Computed values

| formula | system | theory | remark | result |
|---|---|---|---|---|
| SiO2 (amorphous, surface OH: 4.1 nm⁻²) | band of the wag of CH2 bonded to C and Si (one mode per cell) at the reacting site after the step O-H* + O-Si(nPr)Cl2* → (O)2Si(nPr)Cl* + HCl (earlier: Si(nPr)Cl3 binds at O-H and loses Cl as HCl), computational cell 1.5 nm² in area | DFT-PBEsol | such values missed their lab check in r2SCAN+rVV10; one small patch, and a learned potential made the glass; the product may have lower forms | ν̃_harm 1178 cm^-1 |
| hexagonal GaN | complex of substitutional lithium on the gallium site and substitutional iron on the gallium site (LiGa–FeGa), charge -2, Cs symmetry, local vibrational mode: the highest of 9, mostly of atoms other than the defect's Li | HSE06 at r2SCAN's lattice | may lie within the host's longitudinal optical band | ν_harm 763 cm^-1 |
| β-Si3N4(0001) with 6.0 NH2/nm² and 6.0 NH/nm² | band of the symmetric N-H stretch of weakly hydrogen-bonded NH2 bonded to Si (one mode per cell) at the reacting site after the step N-H* + RuCp2 → N-Ru(C5H5)* + CpH, computational cell 1.5 nm² in area | rev-vdW-DF2 | such values missed their lab check in r2SCAN+rVV10; the product may have lower forms | ν̃_harm 3337 cm^-1 |
| otherwise H-covered Si(110) | band of the Ge-H stretch of GeH3 bonded to Ge (one mode per cell) at the reacting site after the step Ge2H6(g) → GeH3* + GeH3* (at two bonded surface atoms (bare Si and bare Ge)), 1.3 nm² cell | DFT-PBEsol | the product may have lower forms | ν̃_harm 2100 cm^-1 |
| hydroxylated monoclinic HfO2(-111), with 2.3 terminal OH and 2.3 bridging OH per nm² | band of the skeletal bend at C bonded to C and three F (mixed with the antisymmetric C-F stretch of CF bonded to C and two F; skeletal bend at C bonded to C and two O; the 2nd highest in wavenumber of 4 such; one mode per cell) at the reacting site after the step OH* + CF3COOH → O2CCF3* + H2O, 1.3 nm² cell | DFT-PBEsol | such values missed their lab check in r2SCAN+rVV10; the product may have lower forms | ν̃_harm 598 cm^-1 |
| 4H-SiC | complex of a vacancy on the carbon sublattice and substitutional magnesium on the silicon site (VC–MgSi), 4H polytype, charge -1, Cs symmetry, local vibrational mode: the 3rd highest of 3, mostly of atoms other than the defect's Mg, in a phonon gap | PBEsol at r2SCAN's lattice | its lab check passed, but had no case like this | ν_harm 671 cm^-1 |
| InGaZnO4 (amorphous, surface OH: 6.9 nm⁻²) | band of the antisymmetric deformation of CH3 bonded to Sn (6 modes per cell) at the reacting site before the step O-SnMe3* + H2O → O-SnMe2(OH)* + CH4 (earlier: SnMe4 binds at O-H and loses Me as CH4), computational cell 1.2 nm² in area | rev-vdW-DF2 | such values missed their lab check in r2SCAN+rVV10; one small patch, and a learned potential made the glass | harmonic band position averaged over modes with intensities as weights 1399 cm^-1 |
| Ru(0001), with a quarter layer of O in hcp hollows (2×2) | band of the antisymmetric deformation of CH3 bonded to O (2 modes per cell) at the reacting site after the step MeOH → OMe* + H* (MeOH dissociates at a bond to H), computational cell 1.0 nm² in area | r2SCAN+rVV10 | such values missed their lab check in r2SCAN+rVV10; the product may have lower forms | harmonic band position averaged over modes with intensities as weights 1462 cm^-1; harmonic frequency with H replaced by D 1055 cm^-1 |